With r2SCAN+U, we obtain for Mn7(HPO4)4(PO4)2 (P-1) an effective hole mass parallel to a of 1.7 m_e.

With r2SCAN+U, we obtain for La2NiMnO6 (C2/m) a b-axis hole mass mh,b of 0.57 m_e, an effective hole mass along a direction tilted 4° from the c axis of 0.60 m_e and a hole effective mass at 4° from the a* axis of 6.1 m_e.

With DFT-r2SCAN, we obtain for Pr3WO6Cl3 (P63/m) a valence-band hole effective mass within the ab plane of 5.9 m_e and a c-axis hole mass mh,c of 0.98 m_e.

With r2SCAN+rVV10, we obtain for TlLa2AgS4 (Cmcm) an effective hole mass parallel to a of 0.63 m_e, a b-axis hole mass mh,b of 0.68 m_e and a c-axis hole mass mh,c of 1.8 m_e.

With DFT-r2SCAN, we obtain for HfSn(PO4)2 (C2/m) an effective hole mass along a direction tilted 15° from the c axis of 0.99 m_e, a b-axis hole mass mh,b of 2.6 m_e and a hole effective mass at 15° from the a* axis of 3.5 m_e.

With r2SCAN+rVV10, we obtain for C4H4CuIN2S (P-1) a hole effective mass at 7° from the a axis of 5.9 m_e, a hole mass 16° off [01−1] of 10 m_e and a hole mass 21° off [1−1−1] of 28 m_e.

With r2SCAN+U, we obtain for PaZrMoO6 (P-31c) a valence-band hole effective mass within the ab plane of 3.2 m_e.

With r2SCAN+rVV10, we obtain for Fr4K2BiSb (P-6m2) a valence-band hole effective mass within the ab plane of 1.8 m_e and a c-axis hole mass mh,c of 2.4 m_e.

Calculations on 18H-SiC (P3m1) with DFT-r2SCAN yield a valence-band hole effective mass within the ab plane of 1.2 m_e and a c-axis hole mass mh,c of 5.9 m_e. In experiments on SiC (4H, P63mc), the hole mass is 0.66 m_e (in the basal plane, 298 K). In experiments on SiC (6H, P63mc), the hole mass is 1.85 m_e (along c).

Calculations on Cu2MgGeSe4 (I-42m) with DFT-r2SCAN yield a valence-band hole effective mass within the ab plane of 0.70 m_e and a c-axis hole mass mh,c of 0.84 m_e.

Calculations on ErAcPdSe3 (P21/m) with r2SCAN+rVV10 yield a b-axis hole mass mh,b of 0.36 m_e, a hole effective mass at 2° from the a axis of 1.1 m_e and a hole effective mass at 2 degrees from the direction perpendicular to the ab plane of 3.4 m_e.

With r2SCAN+rVV10, we obtain for Cr2S2ICl (Pmm2) a b-axis hole mass mh,b of 0.70 m_e, an effective hole mass parallel to a of 1.1 m_e and a c-axis hole mass mh,c of 5.1 m_e.

Calculations on SrAg2S2 (P-3m1) with DFT-r2SCAN yield a valence-band hole effective mass within the ab plane of 0.93 m_e and a c-axis hole mass mh,c of 1.3 m_e.

Calculations on LaPuO5 (C2/c) with DFT-r2SCAN yield a mh* (⊥ bc plane) of 1.4 m_e, a c-axis hole mass mh,c of 3.9 m_e and a b-axis hole mass mh,b of 7.0 m_e.

Calculations on (C2H6OS)(CHBr3) (Cc) with r2SCAN+rVV10 yield a hole mass 3° off [10−1] of 3.5 m_e, a hole mass 17° off [101] of 7.7 m_e and a b-axis hole mass mh,b of 47 m_e.

Calculations on C15H14BrNO4 (P1) with r2SCAN+rVV10 yield a hole mass 7° off [10−1] of 4.7 m_e, a hole mass 24° off [101] of 9.0 m_e and a hole mass 12° off the (010) normal of 12 m_e.

Calculations on Mg2HgSe3 (Cc) with r2SCAN+rVV10 yield a hole effective mass at 10 degrees from the direction perpendicular to the ab plane of 0.51 m_e, a hole effective mass at 10° from the a axis of 1.7 m_e and a b-axis hole mass mh,b of 4.0 m_e.

With r2SCAN+rVV10, we obtain for CsZnCrSe3 (P21/m) a hole effective mass at 3° from the a* axis of 0.90 m_e, a b-axis hole mass mh,b of 1.9 m_e and an effective hole mass along a direction tilted 3° from the c axis of 3.3 m_e.

Calculations on alpha-Bi2Sn2O7 (Cc) with DFT-r2SCAN yield a b-axis hole mass mh,b of 10 m_e, a hole effective mass at 5 degrees from the direction perpendicular to the ab plane of 11 m_e and a hole effective mass at 5° from the a axis of 25 m_e.

Calculations on CaAl2Si2-type BaMg2As2 with r2SCAN+rVV10 yield a valence-band hole effective mass within the ab plane of 0.55 m_e and a c-axis hole mass mh,c of 0.80 m_e.

Calculations on AgUCl6 (C2/m) with r2SCAN+rVV10 yield a hole mass 2° off [101] of 0.59 m_e, a b-axis hole mass mh,b of 4.0 m_e and an effective hole mass mh parallel to [10−1] of 28 m_e.

Calculations on C11H7N5 (Cc) with r2SCAN+rVV10 yield an effective hole mass along a direction tilted 6° from the c axis of 1.7 m_e and a hole effective mass at 6° from the a* axis of 5.0 m_e.

With DFT-r2SCAN, we obtain for SrHfGeO5 (C2/c) a c-axis hole mass mh,c of 0.37 m_e, a b-axis hole mass mh,b of 26 m_e and a mh* (⊥ bc plane) of 50 m_e.

With DFT-r2SCAN, we obtain for SrNdAl3O7 (Cmm2) a c-axis hole mass mh,c of 2.7 m_e, a b-axis hole mass mh,b of 6.7 m_e and an effective hole mass parallel to a of 45 m_e.